* Ti6BSb2 (P-62m): r²SCAN electronic DOS in a window of about ±0.4 eV centered on the Fermi energy 0.569 states/eV per atom